crystal & space group & system & functional & V/N [Å³/atom] \\
\hline
YSH & P$\bar{6}$m2 & +1.6% biaxial strain in the (11-20) plane & AM05 & 15 \\